{"compound": "GaAuCr₄C₂(112̄0) slab", "space_group": "P6̄m2, No. 187", "system": "film thickness 5.7 Å", "method": "HSE06", "remark": "doubtful: it includes the strain energy of another functional's geometry", "surface formation energy [J/m²]": 0.72}
{"compound": "SrAu2In", "space_group": "P63/mmc", "method": "r2SCAN", "a-axis length [Å]": 4.768, "cell length c [Å]": 10.10, "theoretical density [g/cm3]": 9.959, "avg. NN distance r_NN [Å]": 2.948, "closest atom–atom distance [Å]": 2.847}
{"compound": "Ga₅InP₆", "space_group": "Pmm2, No. 25", "method": "PET-MAD-S 1.6 (machine-learned potential)", "formation energy [eV atom⁻¹]": -0.48}
{"compound": "Al₂Ru₃TaTi₄(110) slab", "space_group": "P4mm, No. 99", "system": "film thickness 8.5 Å", "method": "PBEsol", "E_vac − E_F [eV]": 4.46}
{"compound": "SnIn₂PdPt₂Y₃", "space_group": "Amm2, No. 38", "method": "r2SCAN", "calculated bandgap [eV]": 0.00}
{"compound": "Zn₂Ag₂Ca(100) slab", "space_group": "I4/mmm, No. 139", "system": "film thickness 4.2 Å", "method": "r2SCAN", "avg. NN distance r_NN [Å]": 2.681, "geometric slab thickness excluding atomic radii [Å]": 2.440, "closest atom–atom distance [Å]": 2.512}
{"compound": "CrWNb₂C₂(110) slab", "space_group": "P4mm, No. 99", "system": "film thickness 4.4 Å", "method": "HISS", "remark": "doubtful: it includes the strain energy of another functional's geometry", "surface formation energy [J/m²]": 2.59}
{"compound": "SrNiAl2", "space_group": "Cmcm", "system": "(001) surface, 10.7 Å film", "method": "r2SCAN", "surface formation energy [J/m²]": 1.24}